Computed values

Formula; Space group; Case; Functional; Remark; Result; experiment
tetragonal Zn3MgS4; I-42m; -; r²SCAN; -; "Frohlich coupling (hole) 1.3; Frohlich coupling (electron) 0.63"; -
cubic SnF3; Fm-3m; -; r²SCAN; "has imaginary modes; without LO-TO splitting"; top optical phonon 566 cm-1; -
Ag2S3; Fdd2; -; r2SCAN+rVV10; has imaginary modes; "most imaginary phonon frequency -15 cm-1; highest phonon frequency 448 cm-1"; -
Ca4RuO6; R-3c; at 600 K; r²SCAN; -; "cubic forces at classical thermal displacements percent of harmonic 21; four phonon percent of heat carrying phonons scattering 12; tunnelling percent of conductivity 28"; -
YBi(PO4)2; I-4m2; holes; r2SCAN with spin–orbit coupling; -; "Seebeck coefficient at 900 K (doping 1e+18 per cm³) 728 μV/K; Seebeck coefficient at 900 K (doping 1e+19 per cm³) 529 μV/K; Seebeck coefficient at 900 K (doping 1e+20 per cm³) 332 μV/K; Seebeck coefficient at 900 K (doping 1e+21 per cm³) 141 μV/K"; -
monoclinic TiCr2Te4; C2/m; -; r2SCAN+rVV10; -; "percent change of axes for 1 percent of volume (a) 0.41; percent change of axes for 1 percent of volume (b) 0.31; percent change of axes for 1 percent of volume (c) 0.33"; -
K2MoO2(P2O7); C2/c; -; r²SCAN; without LO-TO splitting; top optical phonon 1222 cm-1; -
rhombohedral Cd2HgO3; R-3m; n-type carriers; r2SCAN with spin–orbit coupling; The undoped crystal's own electrons and holes change the coefficient by 10 μV/K or more up to 10¹⁸ per cm³ at 600 K and up to 10¹⁹ at 900 K, and the second set's often at heavier doping and lower temperature too. Those values hang on the gap, and on giving electrons and holes the same relaxation time. r2SCAN usually makes a gap too narrow. HSE06 gives these bands a gap of 1.35 eV; "Seebeck coefficient at 900 K (doping 1e+18 per cm³) -138 μV/K; Seebeck coefficient at 900 K (doping 1e+19 per cm³) -180 μV/K; Seebeck coefficient at 900 K (doping 1e+20 per cm³) -93 μV/K"; -
trigonal Zn2SrSb2; P-3m1; -; r2SCAN with spin–orbit coupling; The undoped crystal's own electrons and holes change the coefficient by 10 μV/K or more up to 10²⁰ per cm³ at 300 K, up to 10²⁰ at 600 K and up to 10²⁰ at 900 K, and the second set's often at heavier doping and lower temperature too. Those values, of which some even have their sign reversed, hang on the overlap, and on giving electrons and holes the same relaxation time. r2SCAN can close a real gap. HSE06 gives these bands a gap of 0.13 eV; "undoped conductivity over relaxation time (a, 300 K) 9.4 ×10¹⁸ per Ω m s; undoped conductivity over relaxation time (a, 600 K) 13 ×10¹⁸ per Ω m s; undoped conductivity over relaxation time (a, 900 K) 17 ×10¹⁸ per Ω m s; undoped conductivity over relaxation time (c, 300 K) 2.1 ×10¹⁸ per Ω m s; undoped conductivity over relaxation time (c, 600 K) 2.9 ×10¹⁸ per Ω m s; undoped conductivity over relaxation time (c, 900 K) 4.0 ×10¹⁸ per Ω m s"; -
cubic AlIrRuTi; F-43m; at 600 kelvin; r²SCAN; -; "lattice thermal conductivity 12 W/(m K); isotopically pure lattice thermal conductivity 12 W/(m K); lattice thermal conductivity in 100 nm grains 7.8 W/(m K); lattice thermal diffusivity 4.0 mm²/s; isochoric heat capacity 2.89 MJ/(m³ K); heat capacity weighted anharmonic linewidth percent of frequency 0.72"; -
orthorhombic FeBO3 (iron borate); Pnma; -; r2SCAN+U; -; "highest phonon frequency 1366 cm-1; highest longitudinal phonon frequency at gamma 1366 cm-1; mean phonon frequency 534 cm-1; Debye temperature of the mean phonon frequency 1024 K; widest phonon gap 232 cm-1; zero point energy 99.2 meV/atom"; FeBO3 (R-3c): Debye temperature = 830.2 K (single crystal, 298 K, from elastic constants, Hill average from single-crystal elastic constants, Brillouin scattering)
triclinic MnMgB2O5; P-1; -; r2SCAN+U; -; "rms displacement at 298 K (Mg, a) 0.078 Å; rms displacement at 298 K (Mg, b) 0.074 Å; rms displacement at 298 K (Mg, c) 0.073 Å; rms displacement at 298 K (Mn, a) 0.085 Å; rms displacement at 298 K (Mn, b) 0.084 Å; rms displacement at 298 K (Mn, c) 0.077 Å"; -